DFT results

With optB88-vdW, we obtain for Au4MgBa2Ge3 (C222, No. 21) a density of states within about 0.4 eV of the Fermi level of 0.441 states/eV per atom.